Simulation summary

crystal  space group  functional  N(E) within ~0.4 eV of EF [states/eV per atom]
VAl₁₂  Im3̄  r²SCAN  0.501